Computed values

Eu(SCN)2 (C2/c) by r²SCAN -> enthalpy of formation -0.5 eV/atom
La2NCl2F (Ibam, #72) by r²SCANh -> enthalpy of formation -3.0 eV/atom